Computed values

Al(C2H5)3 + ScI3 → Al(C2H5)3I + ScI2 reaction with all species adsorbed on Al/Sc-terminated Al3Sc(111)
functional: RPBE//rev-vdW-DF2
remark: this method puts whole depositions too far uphill
ΔrE for separately adsorbed species: 0.78 eV

surface reaction CHCO_ads → CH_ads + CO_ads over Ir(111)
functional: harmonic transition-state theory on rev-vdW-DF2
remark: this method missed its lab check on barriers
200 °C forward rate constant, log10(k/s⁻¹): 9.4
300 °C forward rate constant, log10(k/s⁻¹): 10.1
400 °C forward rate constant, log10(k/s⁻¹): 10.6
log10 of the site-normalized backward rate constant in s⁻¹ at unit coverages, 300 °C: -2.0

a single Ru adatom on Cu(111) with Ni in a quarter of its top layer
functional: r2SCAN+rVV10
remark: the added element's arrangement is assumed
adatom–Ni bond length (shortest) at the most stable site: 2.23 Å
height above the topmost atom of the clean surface at the most stable adsorption site: 1.77 Å
Bader charge at the lowest-energy site: 0.09 e
adatom spin moment magnitude (Hirshfeld) at the preferred adsorption site: 2.62 μ_B

surface-hydroxylated m-HfO2(-111) (2.3 OH_t and 2.3 OH_br per nm²), C atom (bonded to O and 2 C) of intact adsorbed acetylacetone (enol), surface concentration Γ = 0.76 nm⁻²
functional: r2SCAN ΔSCF on r2SCAN+rVV10 geometries
remark: its lab check passed, but had no case like this; at best metastable, as a reacted form is lower; a bond of the surface opens
binding energy Eb of the carbon 1s level with respect to the vacuum level of the surface without adsorbates (calibrated to one measured line): 291.17 eV

beta-molybdenum disilicide [P6_222], point defect Ag_i, Δμi = 0 for all elements, relative to the elemental phases
functional: r2SCAN with HSE06 band edges
remark: an unsure finite-size correction; a lower state may be missing; not checked against measurements
defect formation energy with EF halfway between the VBM and CBM: 7.39 eV
equilibrium charge state for a mid-gap Fermi level: 1 e

clean TiN (100) facet, reaction Ru(tmm)(CO)3 → Ru(tmm)(CO)2* + CO* (Ru(tmm)(CO)3 = tricarbonyl(trimethylenemethane)ruthenium) at a full inhibitor layer of HCOOH (bound by HCOOH → CHO2* + ½ H2; 5.6 per nm²), less one molecule per cell,, slab cell with a surface area of 1.78 nm²
functional: r2SCAN+rVV10
remark: not checked against measurements; from a constrained structure, not a true saddle; its electronic state is in doubt; the top may be a constrained point on the way into the layer
TS energy relative to separated reactants: 0.39 eV
reaction barrier from the adsorbed state: 1.43 eV
TS energy on the inhibited surface relative to that on the uninhibited surface, each at its best site: 1.16 eV

amorphous SiO2 with 4.1 OH per nm², MoOCl4 adsorbed on a full inhibitor layer of acetic acid (bound by AcOH + OH* → C2H3O2* + H2O; 3.4 per nm²), 1.45 nm² cell, gas at 10 Pa
functional: transition-state theory on rev-vdW-DF2//r2SCAN+rVV10
remark: not checked against measurements; one patch of a glass that a learned potential made; the slab has a lower form; with estimated vibrations
log10 of the fractional coverage of physisorbed or chemisorbed intact molecules in equilibrium with the gas at 400 °C, not counting reactions: -7.3

amorphous In-Ga-O with In:Ga = 1:1, Ga atom (bonded to 4 O; to 5 O without the defect; 3.52 Å from the defect) at an O vacancy holding one H (charge -1; as H on metal; the missing O was bonded to 2 In and 1 Ga; nearest metals Ga at 1.7 Å, In at 2.3 Å, In at 2.4 Å, Ga at 3.1 Å and In at 3.2 Å)
functional: HSE06 on r2SCAN geometries
remark: such values missed their lab check; a learned potential made the glass; metals trap two of the electrons, and in HSE06 such forms are almost never as stable as charge +1
⁷¹Ga quadrupole coupling constant (C_Q): -19.7 MHz

zinc-blende GeSi [F-43m], Ge vacancy, ordered structure, +2 charge state, defect concentration 1×10²⁰ cm⁻³, electron-phonon scattering neglected
functional: r2SCAN + T-matrix and Boltzmann transport
remark: this method missed its lab check on dopants that give free carriers; the real, disordered material conducts heat much less well; a lower structure may have been missed; this charge state may not be the stable one; rough, as an atom is too loosely held to be harmonic; sensitive to a small gap between the defect's levels
average phonon-defect scattering rate at 0.5 THz: 0.20 ns⁻¹
average phonon-defect scattering rate at 1 THz: 4.1 ns⁻¹
average phonon-defect scattering rate at 1.5 THz: 38 ns⁻¹
average phonon-defect scattering rate at 2 THz: 350 ns⁻¹
average phonon-defect scattering rate at 3 THz: 120 ns⁻¹
average phonon-defect scattering rate at 4 THz: 130 ns⁻¹

gaseous TaMe4, name: tetramethyltantalum
functional: binary-encounter-Bethe (BEB) theory on Hartree-Fock orbitals with an ωB97M-V threshold
remark: not checked against measurements; Hartree-Fock's electronic state may differ from DFT's; a structure keeps a stray imaginary mode
peak total electron-impact ionisation cross-section: 17.7 Å²
electron impact energy at maximum σ_ion: 70 eV

Ga dangling bond with two As and one O back-bond near the Al2O3/Ga-terminated GaAs(001) interface, 0.8 Å into the GaAs from interface 1, the upper cation-terminated (001) face of GaAs against Al2O3, total charge 0, reaction: Ga-H → H in one of that atom's back bonds
functional: r2SCAN + transition-state theory with a kT/h prefactor
remark: one path at one site in one model; not checked against measurements
log10 kf (kf in s⁻¹, ZPE-corrected) at 125 °C: -9.0
log10 kf (kf in s⁻¹, ZPE-corrected) at 400 °C: 0.2
log10 of the ZPE-corrected reverse rate constant in s⁻¹ at 125 °C: 9.9
log10 of the ZPE-corrected reverse rate constant in s⁻¹ at 400 °C: 11.4

HF2⁻-mediated Si–O bond scission in the SiO2 model cluster Si(OSiH3)3-OSiH3 in water, 3 added explicit waters, c(etchant) = 1 mol/L, along the associative path
functional: r2SCAN-D4/SMD//B3LYP-D4
remark: this method missed its lab check
ΔG of the reactant complex vs. separated reactants (25 °C): 34.4 kJ mol⁻¹
Gibbs free energy of the first transition state (Si-F bond formation) relative to the separated reactants at 25 °C: 49.9 kJ mol⁻¹
free energy of intermediate 1 (adduct) at 25 °C with respect to the separated reactants: 34.6 kJ mol⁻¹
ΔG of the second intermediate vs. separated reactants (adduct, 25 °C): 36.2 kJ mol⁻¹
Gibbs free energy change from the isolated reactants to transition state 3 (silicon–oxygen bond scission) at 25 °C: 55.4 kJ mol⁻¹
product-complex free energy at 25 °C, referenced to the free reactants: 11.1 kJ mol⁻¹

clean (110)-oriented RuAl surface, surface Ru atom (bonded to H, 6 Al and 4 Ru, and to C of the adsorbate; 0.2 Å above the adsorbate-free surface's top heavy atom; one of 2 alike) beside intact adsorbed (benzene)(1,3-cyclohexadiene)ruthenium, surface concentration Γ = 1.00 nm⁻²
functional: r2SCAN ΔSCF on r2SCAN+rVV10 geometries
remark: its lab check passed, but had no case like this; partly dissociated, with a bond stretched by over 18%; at best metastable, as a reacted form is lower
ΔBE(Ru 3d5/2) vs. the substrate peak: 0.27 eV
Ru 3d5/2 CLS in the initial-state approximation, relative to the substrate peak: 0.34 eV
Ru 3d5/2 core-level shift from the substrate line (final-state part only): -0.07 eV

surface decomposition of SiClI* to SiCl* + I* on the Si termination of TiSi2(111) in the C54 phase
functional: optB88-vdW//rev-vdW-DF2
remark: not checked against measurements
ΔrE for separately adsorbed species: -0.03 eV

amorphous In-Ga-O with In:Ga = 3:1, O atom (bonded to 2 In and 1 Ga; 2.92 Å from the defect) at an O vacancy holding one H (charge +1; as H on metal; the missing O was bonded to 2 In and 2 Ga; nearest metals Ga at 2.0 Å, In at 2.1 Å, Ga at 2.3 Å, In at 2.7 Å and Ga at 3.3 Å)
functional: r²SCAN
remark: such values missed their lab check; a learned potential made the glass
¹⁷O quadrupolar coupling constant C_Q: 5.89 MHz
electric-field-gradient (EFG) asymmetry η: 0.32

gaseous Hf(SMe)4⁺, doublet, cation of: tetrakis(methanethiolato)hafnium
functional: ωB97X-D3(BJ)
Hirshfeld atomic charge of Hf: 0.55 e
least positive Hirshfeld charge on one methanethiolato ligand: 0.05 e
most positive Hirshfeld charge on one methanethiolato ligand: 0.18 e
Hirshfeld Nα − Nβ for the Hf atom: 0.00
lowest Hirshfeld spin population on one methanethiolato ligand: 0.00
highest Hirshfeld spin population on one methanethiolato ligand: 0.53

amorphous InGaZnO4 of low density (5.53 g/cm³), Ga atom (bonded to 4 O; 2.37 Å from the defect) at interstitial H (charge +1; as a hydroxyl; nearest metals Ga at 2.4 Å, Ga at 2.6 Å, Zn at 2.6 Å, Zn at 2.9 Å and Ga at 3.0 Å)
functional: LAK on r2SCAN geometries
remark: such values missed their lab check; a learned potential made the glass
⁷¹Ga quadrupole coupling constant (C_Q): -18.6 MHz

nitrogen substituting for oxygen in amorphous indium gallium oxide with In:Ga = 1:2, averaged over 4 sites where the replaced O was coordinated by 2 In and 1 Ga
functional: HSE06
remark: a learned potential made the glass; not checked against measurements, and a related check on crystals missed; a single hole may be bound too weakly
effective correlation energy U: 0.23 eV

wurtzite GaN alloyed with Lu at 16.7% of the cation sites, (0001) thin film, in-plane biaxial strain +2%, one Ga40Lu8N48 quasirandom supercell, homogeneous ferroelectric switching along the path through the planar h-BN-like configuration
functional: HSE06 on r2SCAN+rVV10 geometries
calculated bandgap energy (at the transition state): 2.62 eV

the gas-phase ion-pair formation e⁻ + GaO(OH) → GaO⁺ + OH⁻ + e⁻
functional: r2SCAN-D4//ωB97X-D3(BJ)
remark: not checked against measurements
thermochemical threshold Eth(0 K): 11.99 eV

an adlayer of OH on Si-terminated NiSi2(111), 1.15 nm² cell
functional: r2SCAN+rVV10//rev-vdW-DF2
remark: not checked against measurements; the surface itself rearranges; may be far too high, as forms that rebuild the surface were set aside
E_f per adsorbate at 13.0 nm⁻² (average, referenced to H2O(g) and H2(g)): -1.10 eV
E_f per adsorbate at 15.6 nm⁻² (average, referenced to H2O(g) and H2(g)): -0.98 eV

gas-phase dissociation SiMe(NMe2)3 → SiMe(NMe2)2 + NMe2
functional: B2GP-PLYP-D3(BJ)//ωB97X-D3(BJ)
remark: not checked against measurements
dissociation energy at 0 K: 4.17 eV

aqueous Hf(OH)3-OHf(OH)3, before any attack on the bond shown by the dash
functional: B3LYP-D4/C-PCM
Hf–O(leaving group) distance: 1.968 Å

gaseous THF, name: tetrahydrofuran
functional: binary-encounter-Bethe (BEB) theory on Hartree-Fock orbitals with an ωB97M-V threshold
remark: not checked against measurements
total electron ionization cross section at 70 eV: 11.3 Å²
total electron ionization cross section at 100 eV: 11.2 Å²
total electron ionization cross section at 200 eV: 9.14 Å²
total electron ionization cross section at 500 eV: 5.46 Å²
total electron ionization cross section at 1000 eV: 3.33 Å²